Simulation summary

- AcNiSi3 [I4mm]: r²SCAN ε_1 at 633 nm 6.1, imaginary part of the dielectric function at 633 nm 26